First-principles data

According to WC, SiGeC2 (P4/mmm) has a density of states N(E) averaged over approximately E_F ± 0.4 eV of 0.272 states/eV per atom. According to HSE06@PBE, the (10-10) 4H-SiC surface (5.3 Å film, hydrogen-capped) has a VBM depth below vacuum of 5.74 eV. At the HSE06@PBE level, a neutral Te vacancy (next to 2 Bi and 1 In) in a sheet of Bi2InSbTe6 (20-atom cell) (remark: doubtful) shows a VBM depth below vacuum of 5.06 eV. At the LDA level, chalcopyrite MgSiP2 (I-42d, No. 122) shows an E_form of -0.41 eV per atom.